Ag2Au3 [P4/m, tetragonal] was studied in DFT (LDA) (remark: doubtful: it includes the strain energy of another functional's geometry), where its formation energy equals 0.0 eV per atom.
ordered Hf0.5Ti0.5S2 [C2/m, monoclinic] was studied in HSE06+D3, where its calculated band gap equals 1.1 eV.
Within PET-OMAD-S (machine-learned potential), a neutral Si monovacancy (V_Si) (site 3 of 3) in TiFe4Si3 [P4/mmm, tetragonal] (relative to the pure elements, supercell of 32 atoms) is found to have a formation energy of 2.4 eV.
GaAgMg2Ba [I4mm, tetragonal] was studied in DFT-r2SCAN (remark: without LO-TO splitting), where its highest zone-center phonon equals 228 cm⁻¹.
Within DFT-PBEsol, the (001) surface of m-zirconia (t_film = 10.4 Å) is found to have a surface energy of 1.5 J/m². In the lab, ZrO2 (monoclinic, P21/c) shows a mean surface energy of 1.9 J/m² (surface enthalpy, derived from calorimetric data).
The (100) surface of MgCd2Hg2Se5 [I-4m2] (6.5 Å film) was studied in DFT-r2SCAN, where its calculated band gap equals 1.3 eV.
Within PBEsol+DMFT, Ti2MnS4 [C2/m, monoclinic] is found to have a largest lasting moment of a d shell in the paramagnet of 4.141 μB and a largest instantaneous moment of a d shell of 4.223 μB.
Within DFT-PBEsol, In3Se [R-3m] is found to have a formation energy of -0.2 eV per atom.
Within r²SCAN+SOC, the (100) surface of Sn3Pt7 [C2/m, monoclinic] (t_film = 7.6 Å) is found to have a density of states within about 0.2 eV of the Fermi level of 0.475 states/eV per atom.
Within DFT-PBEsol, AuZrGe2 [P4/nmm, tetragonal] is found to have a lowest optical phonon at the zone centre (negative if imaginary) of 32.43 cm⁻¹.
Within r²SCAN+SOC, a Cd-on-Mg substitution (Cd_Mg) in GaCuLaMg [F-43m, cubic] (1 out of 8) is found to have a density of states within about 0.4 eV of the Fermi level of 0.404 states/eV per atom.
A neutral Ta monovacancy (V_Ta) (site 7 of 7) in ordered Ta1.75Nb0.25C [P3m1, trigonal] (relative to the pure elements, supercell of 48 atoms) was studied in DFT-r2SCAN, where its formation energy equals 5.3 eV.
Within DFT-HSE06, a (100) thin film of RhIr8 (approximately 8 Å thick, {110} in cubic notation, with nickel replacing the outermost iridium) is found to have a density of states within about 0.2 eV of the Fermi level of 0.599 states/eV per atom, a spin polarisation near the Fermi level of 2.90 % and a largest spin moment on one atom of 1.333 μB.
YAg7Al5 [C2] was studied in DFT-r2SCAN, where its lattice constant a equals 10.68 Å, its lattice constant b equals 9.131 Å and its lattice constant c equals 5.358 Å.
Sc5Y3N8 [Pm, monoclinic] was studied in r²SCAN+D3(BJ)-ATM, where its calculated widest gap near the Fermi level equals 0.365 eV and its calculated gap between filled and empty levels equals 0.365 eV.
CoPd2K2S4 [Fmmm, orthorhombic] was studied in HISS, where its largest spin moment on one atom equals 1.061 μB.
A (100) thin film of Ti2C (dititanium carbide) (approximately 10 Å thick, with Zr on the outermost Ti sites) was studied in rMS-RPBEl, where its work function equals 3.4 eV.
Within PET-OMAD-S (machine-learned potential), Ga3ZnMo2Ta4 [Amm2, orthorhombic] is found to have a bulk modulus of 197 GPa.
Within r²SCAN+D3(BJ)-ATM, an Au-on-In substitution (Au_In) in wurtzite indium arsenide (1 out of 18) (remark: doubtful) is found to have a substitution energy of 2.0 eV.
Within r²SCAN+rVV10, a Br-on-Te substitution (Br_Te) in kotulskite (palladium monotelluride) (1 out of 16) is found to have a density of states within about 0.4 eV of the Fermi level of 0.519 states/eV per atom.
Within SCAN, the (110) surface of SbPS4 (antimony thiophosphate) [C2221, orthorhombic] (t_film = 5.4 Å) is found to have a calculated smallest direct gap of 2.630 eV.
Within r²SCAN+SOC, a neutral Ru monovacancy (V_Ru) (next to 2 Ge, 2 Mo, 4 Ru and 6 Si) in Ru3Mo2Si3Ge2 [P2/m, monoclinic] (periodic cell with 30 atoms) is found to have a density of states within about 0.4 eV of the Fermi level of 0.547 states/eV per atom.
Within PET-OMat-S (machine-learned potential), neutral Al on the Ni site (Al_Ni) in AlNiTi2 [I4/mmm, tetragonal] (relative to the pure elements, supercell of 32 atoms) is found to have a formation energy of 0.6 eV.
Rb6AsBi [P-6m2, hexagonal] was studied in r²SCAN+rVV10 (remark: doubtful: it includes the strain energy of another functional's geometry), where its formation energy equals -0.4 eV per atom.